{"formula": "Mg2Pd4In3", "sg": "P-3m1", "case": "point defect Va_In× (14-fold site), 36-atom cell, chemical potentials of the pure elements", "xc": "MACE-MPA-0 (machine-learned potential)", "formation energy E_f [eV]": 0.4}
{"formula": "CdHg2SeTe2", "sg": "Imm2", "case": "point defect Va_Te× (next to 2 Cd and 2 Hg), 30-atom cell, chemical potentials of the pure elements", "xc": "PBEsol", "formation energy E_f [eV]": 1.7}
{"formula": "ScGeNbO6", "sg": "P4_2nm", "case": "point defect Ge_Nb×, 36-atom cell, chemical potentials of the pure elements", "xc": "r2SCAN+D3(BJ)-ATM", "formation energy E_f [eV]": 6.1}
{"formula": "Ga5AlN6", "sg": "C222", "case": "neutral N interstitial, 24-atom cell, from the pure elements", "xc": "r2SCAN", "formation energy E_f [eV]": 4.9}
{"formula": "ordered In2.5Ga0.5N2As", "sg": "Cm", "case": "point defect Va_In× (site 2 of 5), 24-atom cell, chemical potentials of the pure elements", "xc": "r2SCAN", "formation energy E_f [eV]": 4.3}
{"formula": "Ca2Cu3ZnGe4", "sg": "P-4m2", "case": "point defect Va_Ca×, 30-atom cell, chemical potentials of the pure elements", "xc": "PET-OMat-S (machine-learned potential)", "formation energy E_f [eV]": 3.1}
{"formula": "ordered Sn0.1Si0.9", "sg": "I-4", "case": "point defect Va_Sn×, 40-site supercell, μ_Sn at the Sn-rich limit", "xc": "vdW-DF-C09", "remark": "doubtful: it includes the strain energy of another functional's geometry", "formation energy E_f [eV]": 3.5}
{"formula": "RuGa", "sg": "P4/mmm", "case": "point defect Ru_Ga×, -1.5% biaxial (001) strain, 32-atom supercell, Ga-rich conditions", "xc": "PBEsol", "formation energy E_f [eV]": 2.4}
{"formula": "Ti3TaSn2", "sg": "P-3m1", "case": "point defect Sn_Ta×, 54-atom cell, chemical potentials of the pure elements", "xc": "HSE06", "remark": "doubtful: it includes the strain energy of another functional's geometry", "formation energy E_f [eV]": 1.4}
{"formula": "SrMg2N2", "sg": "P4mm", "case": "point defect Li_i×, 30-atom cell, chemical potentials of the pure elements", "xc": "PBEsol", "formation energy E_f [eV]": 0.8}
{"formula": "YZnIn2", "sg": "P4/mmm", "case": "point defect Zn_In×, 32-atom cell, chemical potentials of the pure elements", "xc": "r2SCAN", "formation energy E_f [eV]": 0.4}
{"formula": "Zr4MoIn3", "sg": "P4/mmm", "case": "neutral In vacancy (13-fold site), 32-atom cell, from the pure elements", "xc": "PBEsol", "formation energy E_f [eV]": 1.8}
{"formula": "Zr3Ir2RhAl3", "sg": "P31m", "case": "point defect C_i×, 27-atom cell, chemical potentials of the pure elements", "xc": "PET-OMAD-S (machine-learned potential)", "formation energy E_f [eV]": 1.2}
{"formula": "InSn3Se4", "sg": "P4/mmm", "case": "point defect Va_Se× (next to 4 In and 2 Sn), 32-atom cell, chemical potentials of the pure elements", "xc": "PBEsol", "formation energy E_f [eV]": 1.6}
{"formula": "Cu2In", "sg": "Cmcm", "case": "point defect Va_Cu×, 36-site supercell, μ_Cu at the Cu-rich limit", "xc": "MACE-MPA-0 (machine-learned potential)", "formation energy E_f [eV]": 0.4}
{"formula": "TaWRu6", "sg": "P4/mmm", "case": "point defect B_i×, 32-atom cell, chemical potentials of the pure elements", "xc": "OFR2", "remark": "doubtful: it includes the strain energy of another functional's geometry", "formation energy E_f [eV]": -1.2}